Simulation summary

PET-OMAD-S+D3(BJ) (machine-learned potential) run on rhombohedral ordered Mg₀.₂Zn₀.₈S (space group R3m, no. 160), (0001)-plane biaxial strain: +3% finished: strain-induced change in total energy = 15.09 meV atom⁻¹, mean in-plane stress (negative in compression) = 4.042 GPa
PET-OMAD-S (machine-learned potential) run on tetragonal LiMg₁₄O₁₆Sb (space group P4/mmm, no. 123), (110)-plane biaxial strain: -0.75% finished: strain-induced change in total energy = 1.149 meV atom⁻¹, mean in-plane stress (negative in compression) = -2.527 GPa
LDA run on I₃Sb, two-dimensional crystal, biaxial in-plane strain ε = +0.8% finished: strain-induced change in total energy = 0.562 meV atom⁻¹, average in-plane stress (tensile positive) = 0.186 N/m
PET-MAD-S 1.6 (machine-learned potential) run on trigonal CaSb₂Zn₂ (space group P3̄m1, no. 164), (0001)-plane biaxial strain: +3% finished: strain-induced change in total energy = 13.93 meV atom⁻¹, mean in-plane stress (negative in compression) = 2.768 GPa
PET-OMat-S (machine-learned potential) run on hexagonal CoCu₅Ni₄ (space group P6̄m2, no. 187), (0001)-plane biaxial strain: -3% finished: strain-induced change in total energy = 27.40 meV atom⁻¹, mean in-plane stress (negative in compression) = -13.82 GPa
rigid-ion Morse (force field) run on tetragonal O₃SrZr (space group I4/mcm, no. 140), -3% [110] uniaxial strain finished: strain-induced change in total energy = 13.36 meV atom⁻¹, σ (uniaxial, tension positive) = -10.43 GPa
PET-OMat-S (machine-learned potential) run on trigonal Au₃In₂ (space group P3̄m1, no. 164), +1% [112̄0] uniaxial strain finished: strain-induced change in total energy = -0.364 meV atom⁻¹, σ (uniaxial, tension positive) = -0.465 GPa
MACE-MPA-0 (machine-learned potential) run on ε-Hf₃N₂, -1% [0001] uniaxial strain finished: strain-induced change in total energy = 1.261 meV atom⁻¹, σ (uniaxial, tension positive) = -2.954 GPa